Computed values

Within ωB97M(2) with measured sublimation enthalpies and rev-vdW-DF2's formation energy of the solid, the reaction Co(acac)3(g) + 3/2 Al(CH3)2Cl(g) → CoAl(s) + 1/2 AlCl3(g) + 9/2 C2H4(g) + 6 CO(g) + 3 CH4(g) (acac: acetylacetonate) (remark: the same calculation in ωB97M-V missed its lab check) is found to have a ΔrH(298 K) of 5.77 eV.

the reaction Cu(hfac)2(g) + HCOOH(g) → Cu(s) + 2 Hhfac(g) + CO2(g) (Hhfac: hexafluoroacetylacetone (enol), hfac: hexafluoroacetylacetonate) was studied in ωB97M-V with measured sublimation enthalpies (remark: this method missed its lab check), where its ΔrH(298 K) equals -0.75 eV.

Within CCSD(T) with measured sublimation enthalpies, the reaction WF6(g) + 2 NH3(g) → W(s) + N2(g) + 6 HF(g) is found to have a ΔrH(298 K) of 2.73 eV.

the reaction 2 Ni(PF3)4(g) + 3 Al(C2H5)3(g) → Ni2Al3(s) + 8 PF3(g) + 9 C2H4(g) + 9/2 H2(g) was studied in ωB97M(2) with measured sublimation enthalpies and rev-vdW-DF2's formation energy of the solid (remark: the same calculation in ωB97M-V missed its lab check), where its ΔrH(298 K) equals 11.90 eV.

the reaction Ru(hfac)2(CO)2(g) + Al(CH3)3(g) → Ru(s) + Al(hfac)(CH3)2(g) + Hhfac(g) + 1/2 C2H4(g) + 2 CO(g) (Hhfac: hexafluoroacetylacetone (enol), hfac: hexafluoroacetylacetonate) was studied in ωB97M-V with measured sublimation enthalpies (remark: this method missed its lab check), where its ΔrH(298 K) equals -0.63 eV.

Within ωB97M(2) with measured sublimation enthalpies and rev-vdW-DF2's formation energy of the solid, the deposition of TiSi2(s) from TiCl4(g) and 12 SiH2I2(g), releasing 6 SiI4(g), 4 SiH3Cl(g) and 6 H2(g) (remark: the same calculation in ωB97M-V missed its lab check) is found to have a ΔrH(298 K) of -0.81 eV.

Within ωB97M-V with measured sublimation enthalpies, the reaction Co(iPr-amd)2(g) → Co(s) + 2 CH3CN(g) + 5 C2H4(g) + 2 HCN(g) + 3 H2(g) (iPr-amd: N,N'-diisopropylacetamidinate) (remark: this method missed its lab check) is found to have a ΔrH(298 K) of 8.67 eV.

Within ωB97M-V with measured sublimation enthalpies and rev-vdW-DF2's formation energy of the solid, the reaction 5 Ti(N(CH3)2)4(g) + 12 SiHCl3(g) → Ti5Si3(s) + 9 SiCl4(g) + 20 CH3NCH2(g) + 16 H2(g) (remark: this method missed its lab check) is found to have a ΔrH(298 K) of 20.46 eV.

Within CCSD(T) with measured sublimation enthalpies and rev-vdW-DF2's formation energy of the solid, the reaction Ni(dmap)2(g) + 3 SiH2Cl2(g) → NiSi2(s) + CH3N(CH3)CH2C(CH3)O(g) + CH3CHCH2(g) + CH3NCH2(g) + SiCl2(g) + H2(g) + 4 HCl(g) + H2O(g) (dmap: 1-dimethylamino-2-propoxide) is found to have a ΔrH(298 K) of 4.89 eV.

Within CCSD(T) with measured sublimation enthalpies and rev-vdW-DF2's formation energy of the solid, the deposition of WSi2(s) from WF6(g) and 10 SiH3Cl(g), releasing 5 SiCl2(g), 3 SiF2(g) and 15 H2(g) is found to have a ΔrH(298 K) of 4.33 eV.

the reaction 1/2 [ScI3]2(g) + 4 SiCl4(g) + 7/2 H2(g) → ScSi(s) + 3 SiCl3I(g) + 7 HCl(g) was studied in CCSD(T) with measured sublimation enthalpies and rev-vdW-DF2's formation energy of the solid, where its ΔrH(298 K) equals 6.77 eV.

Within ωB97M(2) with measured sublimation enthalpies and rev-vdW-DF2's formation energy of the solid, the reaction 5 MoO2Cl2(g) + 11/2 SiH3CH3(g) → Mo5Si3(s) + 5/2 SiCl4(g) + 11/2 CO(g) + 33/2 H2(g) + 9/4 O2(g) (remark: the same calculation in ωB97M-V missed its lab check) is found to have a ΔrH(298 K) of 9.54 eV.

the reaction Ir(CH2CHCHCH2)Cp(g) + 2/11 (CH3)3CNH2(g) → Ir(s) + CpH(g) + 25/22 CH2CHCHCH2(g) + 2/11 HCN(g) was studied in CCSD(T) with measured sublimation enthalpies, where its ΔrH(298 K) equals 0.59 eV.

Within CCSD(T) with measured sublimation enthalpies, the reaction Pt(acac)2(g) + 8 O2(g) → Pt(s) + 10 CO2(g) + 7 H2(g) (acac: acetylacetonate) is found to have a ΔrH(298 K) of -34.25 eV.

the reaction Ti(N(CH3)2)3Cp(g) + 2 SiHCl3(g) → TiSi(s) + SiCl4(g) + 4 C2H4(g) + 3 HCN(g) + 2 H2(g) + 2 HCl(g) was studied in ωB97M-V with measured sublimation enthalpies and rev-vdW-DF2's formation energy of the solid (remark: this method missed its lab check), where its ΔrH(298 K) equals 7.51 eV.

the reaction of Mo(C6H6)2 gas with 10 O3 gas to form solid molybdenum, 12 CO2(g) and 6 H2O(g) was studied in ωB97M-V with measured sublimation enthalpies (remark: this method missed its lab check), where its ΔrH(298 K) equals -85.27 eV.

the reaction Ru(CO)5(g) + 3/2 AlH(CH3)2(g) → RuAl(s) + 1/2 Al(CH3)3(g) + 5 CO(g) + 3/2 CH4(g) was studied in ωB97M(2) with measured sublimation enthalpies and rev-vdW-DF2's formation energy of the solid (remark: the same calculation in ωB97M-V missed its lab check), where its ΔrH(298 K) equals -0.42 eV.

Within CCSD(T) with measured sublimation enthalpies and rev-vdW-DF2's formation energy of the solid, the reaction 5 Ni(CH2CHCH2)Cp(g) + 8 AlI3(g) + 5/2 H2(g) → Ni5Al3(s) + 5 AlCp(g) + 5 C2H2(g) + 12 I2(g) + 5 CH4(g) is found to have a ΔrH(298 K) of 28.87 eV.

the reaction TaH3Cp2(g) + 2 SiH3N(CH3)2(g) → TaSi2(s) + 2 CpH(g) + 2 CH3NCH2(g) + 9/2 H2(g) was studied in ωB97M-V with measured sublimation enthalpies and rev-vdW-DF2's formation energy of the solid (remark: this method missed its lab check), where its ΔrH(298 K) equals 2.19 eV.

the reaction 5 Sc(N(CH3)2)3(g) + 9/2 SiCl4(g) → Sc5Si3(s) + 11 CH3NCH2(g) + 3/2 SiCl2(g) + 4 HCN(g) + 4 CH4(g) + 15 HCl(g) was studied in CCSD(T) with measured sublimation enthalpies and rev-vdW-DF2's formation energy of the solid, where its ΔrH(298 K) equals 26.92 eV.

the reaction Ni(iPr-dad)2(g) + Al(CH3CH(CH2)CH3)3(g) → NiAl(s) + 2 iPr-dad(g) + 3 CH3C(CH2)CH3(g) + 3/2 H2(g) (iPr-dad: 1,4-diisopropyl-1,4-diazabutadiene) was studied in ωB97M(2) with measured sublimation enthalpies and rev-vdW-DF2's formation energy of the solid (remark: the same calculation in ωB97M-V missed its lab check), where its ΔrH(298 K) equals 1.29 eV.

Within ωB97M(2) with measured sublimation enthalpies and rev-vdW-DF2's formation energy of the solid, the reaction 4 [Al(N(CH3)2)3]2(g) + TaBr5(g) → Al3Ta(s) + 5 Al(N(CH3)2)2Br(g) + 7 HN(CH3)2(g) + 7 CH3NCH2(g) (remark: the same calculation in ωB97M-V missed its lab check) is found to have a ΔrH(298 K) of 16.92 eV.

the reaction Cu(P(CH3)3)Cp(g) + 2 [AlH(CH3)2]2(g) → CuAl(s) + Al(CH3)2Cp(g) + 2 Al(CH3)3(g) + P(CH3)3(g) + 2 H2(g) was studied in CCSD(T) with measured sublimation enthalpies and rev-vdW-DF2's formation energy of the solid, where its ΔrH(298 K) equals 0.82 eV.

the reaction Ni(CH2CHCH2)Cp(g) → Ni(s) + CpH(g) + 1/3 CH3CHCH2(g) + C2H2(g) was studied in CCSD(T) with measured sublimation enthalpies, where its ΔrH(298 K) equals 1.77 eV.